With LC-ωPBE + transition-state theory with a kT/h prefactor, we obtain for a near-interface Si dangling bond with three O back-bonds at SiO₂/Si(001) (3.1 Å into the amorphous SiO2 from interface 1, total charge 0, reaction: Si• + HCl → Si-Cl + H) (remark: one path at one site in one model; not checked against measurements) a log10 of the zero-point-corrected forward rate per second (at 125 °C) of 5.1, a log10 of the zero-point-corrected forward rate per second (at 400 °C) of 8.5, a log10 of the zero-point-corrected reverse rate per second (at 125 °C) of -1.8 and a log10 of the zero-point-corrected reverse rate per second (at 400 °C) of 4.4.

With RPBE + transition-state theory with a kT/h prefactor, we obtain for a Si dangling bond (backed by two Si and one Ge, a centre of the Pb family) near the interface of SiO₂ on Si₀.₇₅Ge₀.₂₅(001) strained to the silicon lattice (0.9 Å into the Si0.75Ge0.25 from interface 1, total charge 0, reaction: Si• + H2S → Si-SH + H) (remark: one path at one site in one model; the released atom ends up bonded, not free; not checked against measurements) a log10 of the zero-point-corrected forward rate per second (at 125 °C) of 10.2, a log10 of the zero-point-corrected forward rate per second (at 400 °C) of 11.6, a log10 of the zero-point-corrected reverse rate per second (at 125 °C) of 4.8 and a log10 of the zero-point-corrected reverse rate per second (at 400 °C) of 8.3.

Calculations on three-coordinated Si defect (2 × Si, 1 × O neighbors) near the interface of Si(001) with HfSiO₄ (0.6 Å into the Si from interface 2, the lower (001) face of Si against HfSiO4, total charge 0, reaction: Si-H → H in one of that atom's back bonds) with HISS + transition-state theory with a kT/h prefactor (remark: one path at one site in one model; the same calculation in HSE06 missed its lab check) yield a log10 of the zero-point-corrected forward rate per second (at 125 °C) of -15.6, a log10 of the zero-point-corrected forward rate per second (at 400 °C) of -3.7, a log10 of the zero-point-corrected reverse rate per second (at 125 °C) of 11.0 and a log10 of the zero-point-corrected reverse rate per second (at 400 °C) of 12.0.

Calculations on an O-vacancy center near the interface of a nitrided SiO₂ gate dielectric on polar-oriented 4H-SiC (5.6 Å into the amorphous SiO2 from interface 1, the Si face, (0001), of 4H-SiC against nitrided SiO2, total charge 0, reaction: Si-Si + H2O → Si-OH + H-Si) with HISS + transition-state theory with a kT/h prefactor (remark: one path at one site in one model; may include a change elsewhere in the stack; not checked against measurements) yield a log10 of the zero-point-corrected forward rate per second (at 125 °C) of -1.4, a log10 of the zero-point-corrected forward rate per second (at 400 °C) of 4.7, a log10 of the zero-point-corrected reverse rate per second (at 125 °C) of -33.9 and a log10 of the zero-point-corrected reverse rate per second (at 400 °C) of -14.6.